Computed values

ZrNa2Ge2SO6 (P-1, triclinic), pair arrangement: intermediate | rev-vdW-DF2 (remark: doubtful: it includes the strain energy of another functional's geometry) | pair binding energy (negative = bound) -0.621 eV
SnPt2 (I4/mmm, tetragonal), Cu replacing Pt (Cu_{Pt}), 1 out of 16 | DFT (r2SCAN) | cell parameter a 3.940 Å | unit-cell edge length c 7.416 Å | mean dopant-site bond length (CN = 8) 2.713 Å | volumetric strain based on volume per atom -0.447 %
Sr3CaIrO6 (R-3c), N substituting for O, 1 in 24 | SevenNet-0 (machine-learned potential) | ΔE_sub 3.87 eV
Al3NiPtCoZr3 (P3, trigonal), neutral O in an interstitial position (O_{i}), periodic cell with 27 atoms | DFT (r2SCAN) | N(E) within ~0.4 eV of EF 0.460 states/eV per atom